Calculated properties

HSE06 hybrid DFT predicts that a neutral vacancy on the N sublattice (next to 3 Ge) in ZrGe5N8 [I-4, #82] (simulation box of 28 atoms) has a calculated widest DOS gap near the Fermi level EF of 0.697 eV, a calculated E_LUMO − E_HOMO of 0.450 eV, a net magnetic moment of the simulation cell (spin only) of 1 μB and a largest local spin magnetic moment μ_spin of 0.132 μB.
r2SCAN+rVV10 gives AlInPAs [P-4m2, #115] a calculated widest DOS gap near the Fermi level EF of 1.691 eV and a calculated E_LUMO − E_HOMO of 1.691 eV.